PBE+D3(BJ) predicts that a sheet of ordered In$_{0.5}$Ga$_{0.5}$S (on the lattice of InGaSe2) has a lowest optical phonon frequency at Γ (imaginary shown as negative) of 52.87 cm^-1.
PET-MAD-S 1.6 (machine-learned potential) gives ordered Si$_{0.5}$Ge$_{0.25}$Sn$_{0.25}$ in Pm (+1.5% biaxial strain in the (010) plane) a lowest optical phonon frequency at Γ (imaginary shown as negative) of 48.96 cm^-1.